Calculated properties

We ran r2SCAN meta-GGA on ZnCu$_{2}$GeTe$_{4}$ in No. 121 ((100) biaxial strain, ε = +2%) and found that its mean atomic volume is 27.7 Å³/atom.